Simulation summary

At the SevenNet-0 (machine-learned potential) level, Sr2CuO3 in Immm (+2.4% biaxial strain in the (001) plane, other dimensions held) (remark: without LO-TO splitting) shows a top optical phonon of 454 cm-1.
According to SevenNet-l3i5 (machine-learned potential), MnB2 in P6_3/mmc (remark: without LO-TO splitting) has a top optical phonon of 1003 cm-1.